An In atom (bonded to 6 O; 3.73 Å from the defect) at interstitial H (charge -1; as H on metal; nearest metals In at 1.8 Å, In at 2.0 Å, In at 2.5 Å, In at 3.3 Å and In at 3.7 Å) in amorphous In2O3 was studied in LAK on r2SCAN geometries (remark: such values missed their lab check, which had only other elements; a learned potential made the glass; usually not the lowest form at this charge), where its quadrupole coupling C_Q of ¹¹⁵In equals 286 MHz.

An In atom (bonded to 7 O; 2.75 Å from the defect) at interstitial H (charge +1; as a hydroxyl; nearest metals Zn at 2.2 Å, Zn at 2.4 Å, Zn at 2.7 Å, In at 2.7 Å and In at 2.9 Å) in amorphous InGaZnO4 was studied in HSE06 on r2SCAN geometries (remark: such values missed their lab check, which had only other elements; a learned potential made the glass), where its quadrupole coupling C_Q of ¹¹⁵In equals -238 MHz.

Within LAK on r2SCAN geometries, an In atom (bonded to 5 O; 2.54 Å from the defect) at an O vacancy (charge 0; the missing O was bonded to 3 In and 1 Zn; nearest metals Zn at 1.6 Å, In at 1.9 Å, In at 2.5 Å, In at 2.9 Å and In at 3.1 Å) in amorphous 3:1:2 indium-gallium-zinc oxide (remark: such values missed their lab check, which had only other elements; a learned potential made the glass; it may ionize in a larger cell) is found to have a quadrupole coupling C_Q of ¹¹⁵In of 211 MHz.

Within r2SCAN, an In atom (bonded to 5 O; 3.30 Å from the defect) at interstitial H (charge +1; as a hydroxyl; nearest metals In at 2.6 Å, In at 2.7 Å, In at 2.7 Å, Ga at 2.9 Å and In at 3.0 Å) in amorphous 10:1:1 indium-gallium-zinc oxide (remark: such values missed their lab check, which had only other elements; a learned potential made the glass) is found to have a quadrupole coupling C_Q of ¹¹⁵In of -102 MHz and a field-gradient asymmetry η of 0.86.

An In atom (with a share of the trapped electrons; neighbours O at 2.17, 2.24, 2.39 and 2.42 Å; nearest metal In at 3.04 Å; 3.83 Å from the defect) at interstitial H (charge -1; as a hydroxyl; nearest metals Ga at 2.4 Å, In at 2.6 Å, In at 2.7 Å, In at 2.8 Å and In at 3.2 Å) in amorphous 4:1:1 indium-gallium-zinc oxide was studied in HSE06 on r2SCAN geometries (remark: such values missed their lab check, which had only other elements; a learned potential made the glass; metals trap two of the electrons, and in HSE06 such forms are almost never as stable as charge +1; includes a lasting rearrangement of the glass; the sign means little, as η is near 1), where its quadrupole coupling C_Q of ¹¹⁵In equals 236 MHz and its field-gradient asymmetry η equals 0.92.

An In atom (bonded to 5 O; to 6 O without the defect; 2.10 Å from the defect) at an O vacancy holding one H (charge -1; as H on metal; the missing O was bonded to 3 In; nearest metals In at 1.5 Å, In at 2.1 Å, In at 2.4 Å, Zn at 2.4 Å and In at 3.6 Å) in amorphous In-Zn oxide (In:Zn = 2:1) was studied in HSE06 on r2SCAN geometries (remark: such values missed their lab check, which had only other elements; a learned potential made the glass; it may ionize in a larger cell; metals trap two of the electrons, and in HSE06 such forms are almost never as stable as charge +1; includes a lasting rearrangement of the glass), where its quadrupole coupling C_Q of ¹¹⁵In equals -287 MHz.

Within HSE06 on r2SCAN geometries, an In atom (bonded to 5 O; 3.88 Å from the defect) at an O vacancy holding two H (charge +2; as one H on metal and a hydroxyl; the missing O was bonded to 1 In, 1 Ga and 2 Zn; nearest metals In at 1.8 Å, Zn at 2.0 Å, Zn at 2.2 Å, Ga at 2.4 Å and Zn at 3.6 Å) in amorphous In-Ga-Zn oxide (In:Ga:Zn = 2:1:1) (remark: such values missed their lab check, which had only other elements; a learned potential made the glass) is found to have a quadrupole coupling C_Q of ¹¹⁵In of -254 MHz.

Within r2SCAN with semicore states, an In atom (bonded to 6 O at 2.12 to 2.35 Å) in amorphous In-Ga-Zn oxide (In:Ga:Zn = 3:1:1) (defect-free, quenched sample 2) (remark: such values missed their lab check, which had only other elements; a learned potential made the glass) is found to have a quadrupole coupling C_Q of ¹¹⁵In of 182 MHz.

Within r2SCAN, an In atom (bonded to 5 O; to 6 O without the defect; 2.93 Å from the defect) at interstitial H (charge -1; as H on metal; nearest metals Ga at 1.5 Å, Ga at 2.1 Å, In at 2.8 Å, Ga at 2.8 Å and In at 2.9 Å) in amorphous In-Ga-O with In:Ga = 1:2 (remark: such values missed their lab check, which had only other elements; a learned potential made the glass; usually not the lowest form at this charge; the sign means little, as η is near 1) is found to have a quadrupole coupling C_Q of ¹¹⁵In of -237 MHz and a field-gradient asymmetry η of 0.90.

Within LAK on r2SCAN geometries, an In atom (bonded to 5 O; 3.31 Å from the defect) at an O vacancy (charge +2; the missing O was bonded to 3 In and 1 Ga; nearest metals Ga at 2.1 Å, In at 2.4 Å, In at 2.6 Å, Ga at 3.2 Å and In at 3.3 Å) in amorphous In-Ga-O with In:Ga = 2:1 (remark: such values missed their lab check, which had only other elements; a learned potential made the glass) is found to have a quadrupole coupling C_Q of ¹¹⁵In of -293 MHz.

Within HSE06 on r2SCAN geometries, an In atom (with a share of the trapped electrons; neighbours O at 2.11, 2.14 and 2.15 Å; nearest metal Zn at 2.52 Å; 3.75 Å from the defect) at interstitial H (charge -1; as a hydroxyl; nearest metals Ga at 2.7 Å, Zn at 2.7 Å, In at 2.9 Å, In at 2.9 Å and In at 3.1 Å) in amorphous In-Ga-Zn oxide (In:Ga:Zn = 2:2:1) (remark: such values missed their lab check, which had only other elements; a learned potential made the glass; metals trap two of the electrons, and in HSE06 such forms are almost never as stable as charge +1) is found to have a quadrupole coupling C_Q of ¹¹⁵In of 319 MHz and a field-gradient asymmetry η of 0.49.

Within HSE06 on r2SCAN geometries, an In atom (bonded to 5 O at 2.05 to 2.29 Å) in amorphous 5:1:3 indium-gallium-zinc oxide (pristine structure from quench run 2) (remark: such values missed their lab check, which had only other elements; a learned potential made the glass) is found to have a quadrupole coupling C_Q of ¹¹⁵In of -292 MHz.

Within LAK on r2SCAN geometries, an In atom (with a share of the trapped electrons; neighbours O at 2.06, 2.23, 2.24 and 2.26 Å; nearest metal Zn at 2.73 Å; 4.39 Å from the defect) at interstitial H (charge -1; as a hydroxyl; nearest metals Zn at 2.4 Å, Zn at 2.5 Å, In at 2.5 Å, In at 2.6 Å and In at 2.7 Å) in amorphous In-Zn-O with In:Zn = 1:1 (remark: such values missed their lab check, which had only other elements; a learned potential made the glass; it may ionize in a larger cell; metals trap two of the electrons, and in HSE06 such forms are almost never as stable as charge +1; includes a lasting rearrangement of the glass) is found to have a quadrupole coupling C_Q of ¹¹⁵In of -240 MHz and a field-gradient asymmetry η of 0.53.

Within HSE06 on r2SCAN geometries, an In atom (bonded to 4 O at 2.02 to 2.09 Å) in amorphous In-Ga-O with In:Ga = 3:1 (pristine structure from quench run 1) (remark: such values missed their lab check, which had only other elements; a learned potential made the glass) is found to have a quadrupole coupling C_Q of ¹¹⁵In of -310 MHz.

An In atom (bonded to 5 O at 2.02 to 2.49 Å) in amorphous In-Ga-O with In:Ga = 1:1 (pristine structure from quench run 3) was studied in HSE06 on r2SCAN geometries (remark: such values missed their lab check, which had only other elements; a learned potential made the glass), where its quadrupole coupling C_Q of ¹¹⁵In equals 325 MHz.

An In atom (bonded to 5 O; 2.98 Å from the defect) at interstitial H (charge +1; as a hydroxyl; nearest metals Ga at 2.4 Å, Zn at 2.5 Å, Ga at 2.9 Å, In at 3.0 Å and In at 3.0 Å) in amorphous 1:3:2 indium-gallium-zinc oxide was studied in LAK on r2SCAN geometries (remark: such values missed their lab check, which had only other elements; a learned potential made the glass), where its quadrupole coupling C_Q of ¹¹⁵In equals 222 MHz.

An In atom (with a share of the trapped electrons; neighbours O at 2.16, 2.16 and 2.17 Å; nearest metal Ga at 2.75 Å; 1.55 Å from the defect) at an O vacancy (charge 0; the missing O was bonded to 1 In and 2 Ga; nearest metals In at 1.6 Å, Ga at 1.7 Å, Ga at 2.1 Å, Ga at 3.5 Å and Ga at 3.7 Å) in amorphous 1:2:1 indium-gallium-zinc oxide was studied in LAK on r2SCAN geometries (remark: such values missed their lab check, which had only other elements; a learned potential made the glass), where its quadrupole coupling C_Q of ¹¹⁵In equals -392 MHz and its field-gradient asymmetry η equals 0.34.

Within r2SCAN, an In atom (bonded to 5 O at 2.03 to 2.25 Å) in amorphous 2:1:2 indium-gallium-zinc oxide (pristine structure from quench run 1) (remark: such values missed their lab check, which had only other elements; a learned potential made the glass) is found to have a quadrupole coupling C_Q of ¹¹⁵In of -238 MHz and a field-gradient asymmetry η of 0.57.

An In atom (bonded to 5 O; 2.18 Å from the defect) at an O vacancy (charge +2; the missing O was bonded to 1 In and 3 Zn; nearest metals Zn at 2.1 Å, In at 2.2 Å, Zn at 2.3 Å, Zn at 2.4 Å and In at 3.4 Å) in amorphous In-Zn-O with In:Zn = 1:3 was studied in r2SCAN (remark: such values missed their lab check, which had only other elements; a learned potential made the glass; includes a lasting rearrangement of the glass), where its quadrupole coupling C_Q of ¹¹⁵In equals 223 MHz and its field-gradient asymmetry η equals 0.51.

An In atom (with a share of the trapped electrons; neighbours O at 2.07, 2.11 and 2.14 Å; H at 2.40 Å; nearest metal In at 2.79 Å; 2.09 Å from the defect) at an O vacancy holding one H (charge -1; as H on metal; the missing O was bonded to 2 In and 2 Zn; nearest metals Zn at 2.0 Å, Zn at 2.1 Å, In at 2.1 Å, In at 2.3 Å and In at 3.7 Å) in amorphous In-Ga-Zn oxide (In:Ga:Zn = 5:1:6) was studied in LAK on r2SCAN geometries (remark: such values missed their lab check, which had only other elements; a learned potential made the glass; metals trap two of the electrons, and in HSE06 such forms are almost never as stable as charge +1; includes a lasting rearrangement of the glass), where its quadrupole coupling C_Q of ¹¹⁵In equals -286 MHz and its field-gradient asymmetry η equals 0.20.

Within LAK on r2SCAN geometries, an In atom (bonded to 5 O at 2.06 to 2.30 Å) in amorphous 3:2:1 indium-gallium-zinc oxide (pristine structure from quench run 1) (remark: such values missed their lab check, which had only other elements; a learned potential made the glass) is found to have a quadrupole coupling C_Q of ¹¹⁵In of -152 MHz.

Within r2SCAN, an In atom (bonded to 5 O; 2.40 Å from the defect) at interstitial H (charge -1; as a hydroxyl; nearest metals Ga at 2.4 Å, In at 2.4 Å, Ga at 2.6 Å, Ga at 2.7 Å and Ga at 3.3 Å) in amorphous 1:4:1 indium-gallium-zinc oxide (remark: such values missed their lab check, which had only other elements; a learned potential made the glass; metals trap two of the electrons, and in HSE06 such forms are almost never as stable as charge +1; includes a lasting rearrangement of the glass) is found to have a quadrupole coupling C_Q of ¹¹⁵In of -129 MHz and a field-gradient asymmetry η of 0.13.

Within LAK on r2SCAN geometries, an In atom (bonded to 6 O; 3.92 Å from the defect) at an O vacancy (charge 0; the missing O was bonded to 1 In, 1 Ga and 1 Zn; nearest metals Ga at 1.4 Å, Zn at 2.0 Å, In at 2.0 Å, In at 3.3 Å and Zn at 3.4 Å) in amorphous 2:3:1 indium-gallium-zinc oxide (remark: such values missed their lab check, which had only other elements; a learned potential made the glass) is found to have a quadrupole coupling C_Q of ¹¹⁵In of -221 MHz.